First-principles data

Compound & Symmetry & System & Functional & Remark & Theoretical maximum gap around the Fermi energy [eV] & Theoretical energy gap between occupied and unoccupied states [eV] & experiment \\
\hline
Ga7P3As4 & Imm2 & - & HSE06 hybrid DFT & - & 1.897 & 1.897 & - \\
HfSnSSe₃ & - & neutral missing Se atom (site 3 of 3) in a sheet, 24-site supercell & HISS & - & 1.410 & 1.410 & - \\
cadmium indate & I4₁/amd & Y incorporated on the Cd sublattice, site fraction 1/4 & TASK & - & 2.568 & 0.000 & - \\
Hf3SiO8 & P-43m & neutral O vacancy (3-fold site), 48-atom cell & DFT-LDA & - & 2.498 & 1.471 & - \\
andalusite (Al₂SiO₅) & - & - & TPSSh & - & 6.314 & 6.314 & band gap 9.2 eV (andalusite, 300 K, normal-incidence specular reflectance) \\
In₂Ga₂P₃Sb & P3m1 & - & DFT-LDA & doubtful: the k-points may have missed a band edge, or a crossing of bands & 0.213 & 0.213 & - \\
Ba₃CaF₈ & I4/mmm & neutral Ca on the Ba site (site 1 of 2), 24-site supercell & RS-DDH & - & 10.36 & 10.36 & - \\
Cd₄Zn₃SeTe₆ & R3m & - & r2SCAN+D4 & - & 1.014 & 1.014 & - \\